Computed values

When interstitial Ar at the Lomer edge dislocation in Si in Fd-3m (Burgers vector 1/2⟨110⟩, line along ⟨110⟩, glide plane (001), core structure: 5/7 ring, one defect per 15.4 Å of line) is calculated with HSE06 on r²SCAN geometries (remark: the same calculation in r2SCAN missed its lab check; the crystal between the cell's cores is strongly sheared), the defect–dislocation interaction energy at defect charge q = 0, with attraction counted as positive is 3.77 eV.